Simulation summary

Al3As5In4Sb2 (R3m, no. 160) by GGA-PBEsol -> E_f -0.19 eV atom⁻¹